DFT results

Q: What does DFT-r2SCAN give for RbKAgF6 (Cm) (at 300 K)?
A: The κ_L along a is 0.93 W/(m K), the κ_lat (b axis) is 0.98 W/(m K) and the κ_lat (c axis) is 0.69 W/(m K).